First-principles data

compound; symmetry; theory; E_f [eV/atom]
Ga3V2Nb; Cmmm; r2SCAN; -0.29
IrTbSi; Pnma; r2SCAN; -1.14
KCsPH; P3m1; r2SCAN+rVV10; -0.42
PtMg2Ge; P63/mmc; r2SCAN; -0.61
Zn2PAt; I-42d; r2SCAN+rVV10; -0.34
La2AuZn3; Fmmm; r2SCAN; -0.55
Y6NiPd; Pmc21; r2SCAN; -0.34
GaPtRuNb; I-4m2; r2SCAN; -0.58